Simulation summary

| Formula | System | Theory | Remark | Result |
|---|---|---|---|---|
| α-cristobalite SiO2(101) with 4.9 single silanols per nm² | band of the O-H stretch of hydrogen-bonded OH bonded to Si (one mode per cell) at the reacting site after the step O-HfCl3* + H2O → O-HfCl2(OH)* + HCl (earlier: HfCl4 binds at O-H and loses Cl as HCl), 1.6 nm² cell | rev-vdW-DF2 | such values missed their lab check in r2SCAN+rVV10; the product may have lower forms | harmonic vibrational wavenumber ν̃ 3277 cm-1 |
| hydrogen-terminated silicon (100)-(2×1) with one hydrogen atom at each end of every dimer | band of the bend of SiH bonded to three Si (4 modes per cell) at the reacting site before the step Si-H* + HfI4 → Si-HfI3* + HI, 1.2 nm² surface cell | r2SCAN+rVV10 | - | intensity-weighted centroid of the harmonic frequencies 619 cm-1; harmonic frequency ω of the deuterated analog (D for H) 458 cm-1 |